Calculated properties

crystal & space group & case & method & remark & work function [eV] \\
\hline
Ga$_{2}$TeS & - & point defect $\mathrm{Zn_{Ga}}$ (next to 1 Ga, 1 S and 2 Te) in a sheet, sublattice concentration 1/16 & DFT (LDA) & doubtful & 5.41 \\
SnAg$_{3}$(100) & Imm2, no. 44 & film 9.4 angstroms in thickness & DFT (LDA) & - & 4.43 \\